At the r2SCAN+rVV10 level, an O atom (in C12H9Co2O6; bonded to C, and to Ru of the surface; O-C 1.24 Å, O-surface Ru 2.19 Å; one of 2 alike) of reacted dicobalt hexacarbonyl tert-butylacetylene (split into C12H9Co2O6 (on O and Ru) and H (on Ru)) on Ru(0001) with one hcp-bound O atom per four top-layer Ru atoms (2×2 periodicity) (at a coverage of 0.57/nm²) (remark: other products may be lower) shows a height h above the top non-H atom of the adsorbate-free slab of 0.9 Å.
According to r2SCAN+rVV10, a Cl atom (bonded to Hf; Cl-Hf 2.37 Å; one of 2 alike) of intact adsorbed HfCl4 on bare Si(111), with adatoms and rest atoms (2×2) (at a coverage of 0.65/nm²) (remark: the real surface's full reconstruction is left out; partly dissociated, with a bond stretched by over 18%; at best metastable, as a reacted form is lower) has a height h above the top non-H atom of the adsorbate-free slab of 1.7 Å.
At the r2SCAN+rVV10 level, an F atom (bonded to Mo, and to Ga of the surface; F-Mo 2.11 Å, F-surface Ga 2.04 Å; one of 2 alike) of intact adsorbed MoF6 on bare, unpassivated (10-10) GaN (at a coverage of 1.01/nm²) shows a height h above the top non-H atom of the adsorbate-free slab of 1.6 Å.
According to r2SCAN+rVV10, a W atom (in Cl3W; bonded to 3 Cl, and to 2 Si and 2 Ti of the surface) of reacted WCl6 (split into Cl3W (on Si and Ti) and 3 × Cl (on Ti)) on clean (001)-oriented C54 TiSi2 surface (at a coverage of 0.64/nm²) (remark: the thin slab distorts; the surface is metastable, as it has a lower form; other products may be lower) has a height h above the top non-H atom of the adsorbate-free slab of 1.9 Å.